Compound; Space group; Theory; me* [m0]
MgZnGe2O6; R3, no. 146; RPBE; 0.26